Within ωB97X-D3(BJ), the gas-phase oxidative addition Ir(hfac)(CO) + NH3 → IrH(hfac)(NH2)(CO) (hfac: hexafluoroacetylacetonate) (remark: a species has a lower, rearranged form) is found to have a Hirshfeld charge at the Ir center of the product of 0.26 e. Within ωB97X-D3(BJ), the gas-phase oxidative addition Ir(acac)(CO) + N2H4 → Ir(acac)(NH2)2(CO) (acac: acetylacetonate) is found to have a Hirshfeld charge at the Ir center of the product of 0.33 e. the gas-phase insertion IrCl(CO)3 + SiCl2 → Ir(SiCl3)(CO)3 was studied in ωB97X-D3(BJ), where its Hirshfeld charge at the Ir center of the product equals -0.09 e and its Hirshfeld charge at the Si center of the product equals 0.21 e. the gas-phase oxidative addition Ir(EtCp) + CH3CH2I → Ir(C2H5)(EtCp)I was studied in ωB97X-D3(BJ), where its Hirshfeld charge at the Ir center of the product equals 0.18 e. the gas-phase oxidative addition Ir(MeCp) + SiH4 → IrH(MeCp)(SiH3) was studied in ωB97X-D3(BJ), where its Hirshfeld charge at the Ir center of the product equals 0.07 e. the homogeneous gas reaction in which IrH(CO)3 oxidatively adds NH3 to afford IrH2(NH2)(CO)3 was studied in ωB97X-D3(BJ), where its Hirshfeld charge at the Ir center of the product equals 0.09 e. the gas-phase oxidative addition Ir(MeCp) + CH3OH → IrH(CH3O)(MeCp) was studied in ωB97X-D3(BJ), where its Hirshfeld charge at the Ir center of the product equals 0.17 e. the gas-phase oxidative addition Ir(EtCp) + H2O → IrH(EtCp)(OH) was studied in ωB97X-D3(BJ), where its Hirshfeld charge at the Ir center of the product equals 0.15 e. the gas-phase addition reaction Ir[MeC(NMe)2](CO) + NH3 → IrH[MeC(NMe)2](NH2)(CO) (Me-amd: N,N'-dimethylacetamidinate) was studied in ωB97X-D3(BJ), where its Hirshfeld charge at the Ir center of the product equals 0.21 e. Within ωB97X-D3(BJ), the gas-phase oxidative addition Ir(acac)(CO)2 + N2H4 → Ir(acac)(NH2)2(CO)2 (acac: acetylacetonate) is found to have a Hirshfeld charge at the Ir center of the product of 0.34 e. Within ωB97X-D3(BJ), the gas-phase oxidative addition Ir(CH2CHCH2)(CO)2 + H2 → IrH2(CH2CHCH2)(CO)2 is found to have a Hirshfeld charge at the Ir center of the product of 0.06 e. Within ωB97X-D3(BJ), the oxidative addition (OA) of gaseous CH4 to gaseous Ir(acac)(CO)2 giving gaseous IrH(acac)(CH3)(CO)2 (acac: acetylacetonate) (remark: a species has a lower, rearranged form) is found to have a Hirshfeld charge at the Ir center of the product of 0.22 e.